DFT results

Formula  Symmetry  System  Method  Remark  Formation energy [eV/atom]
Pb$_{2}$SnTiO$_{6}$  P4mm  -  SevenNet-l3i5 (machine-learned potential)  -  -1.85
LuScZr$_{2}$O$_{7}$  Imma  -  MACE-MPA-0 (machine-learned potential)  -  -3.46
CuIn2SnO6  P-6m2  -  DFT-PBE  -  -1.23
WCrN2  P-3m1  -  DFT-r2SCAN  doubtful: it includes the strain energy of another functional's geometry  -0.38
Sr$_{2}$SnTiO$_{6}$  P4/mmm  started as P4mm  DFT-PBE  doubtful: it includes the strain energy of another functional's geometry  -2.63
VWO$_{4}$  Pc  -  DFT-PBEsol  doubtful: it includes the strain energy of another functional's geometry  -2.15
Sc$_{2}$Sb$_{2}$S$_{3}$Te$_{3}$  Cm  -  DFT (LDA)  -  -0.85
ZrSiN$_{2}$O  P2$_{1}$  -  DFT-r2SCAN  -  -1.95